[DFT-LDA] beta-gallium(III) selenide (space group Cc), ε_[001] = +2%, uniaxial: computed band-gap energy = 0.97 eV [lab value: unstrained Ga2Se3 (β, Cc): band gap 1.98 eV (300 K, indirect, optical absorption)]
[r²SCAN0] orthorhombic CuLaO3 (space group Ama2): computed band-gap energy = 3.28 eV
[GGA-PBEsol] Ba2LaTaO6 (space group C2/m), -0.5% uniaxial strain along [100]: computed band-gap energy = 3.56 eV
[r²SCAN+SOC] cubic TiAu3NaTe4 (space group P-43m): computed band-gap energy = 0.84 eV
[HSE12s] trigonal Au2Co7 (space group P-31m): computed band-gap energy = 0.00 eV
[DSH] orthorhombic HfCs2I3Cl3 (space group Fmm2): computed band-gap energy = 4.76 eV
[DFT-LDA] monoclinic NbYPb2O6 (space group C2/m), in the Pb2LaNbO6 lattice: computed band-gap energy = 2.33 eV
[r²SCAN] triclinic C2H7N3O2 (space group P-1), (010) in-plane biaxial strain of -2.4%: computed band-gap energy = 4.02 eV
[HSE] Hg2BeTe3 (space group I4/mmm): computed band-gap energy = 0.00 eV
[DD-RSH-CAM] Cs2Na2ZrSe4 (space group C222): computed band-gap energy = 4.52 eV
[HSE] monoclinic SnZnAg2S3Te (space group Cm), [100]–[010] shear strain: +3%: computed band-gap energy = 0.96 eV
[HSE] In4Sn4Bi3Sb (space group P-43m), at 1.5 GPa: computed band-gap energy = 0.00 eV
[HSEsol] rhombohedral AlCdSbS (space group R3m): computed band-gap energy = 0.89 eV
[HSE] Ag2CuPS4 (space group Aem2): computed band-gap energy = 2.34 eV
[DFT-LDA] trigonal Al3Co2 (space group P-3m1): computed band-gap energy = 0.00 eV
[HSE] Ni3Au3Ga2 (space group Pmmm): computed band-gap energy = 0.00 eV
[PBEsol+D3] rhombohedral AlIn6Sb7 (space group R3m), ε_[0001] = +2%, uniaxial: computed band-gap energy = 0.00 eV
[HSE] Mn6ZnGe (space group P-6m2): computed band-gap energy = 0.00 eV
[HSE06+D3(BJ)] monoclinic C5H8NO3PS (space group P2_1/c), under 4.5 GPa: computed band-gap energy = 3.75 eV
[DD-r²SCANH] 2H-CuAlO2 (space group P63/mmc), +2.4% uniaxial strain along [11-20], other dimensions held: computed band-gap energy = 3.77 eV
[HLE17] Y2BiO2 (space group I4/mmm), at 5 GPa: computed band-gap energy = 0.00 eV [lab value: Y2BiO2 (I4/mmm) at ambient pressure: band gap 0 eV (a metal, no gap)]
[PBEsol+DMFT] Sc4RuCo3 (space group P4/mmm): computed band-gap energy = 0.00 eV
[HSE06+D3(BJ)] triclinic C10H8Cl2CuI2N2 (space group P-1), +1.5% strain along the [100] axis, no transverse cell relaxation: computed band-gap energy = 3.00 eV
[MS1] monoclinic FeTe3 (space group P2_1/m): computed band-gap energy = 0.00 eV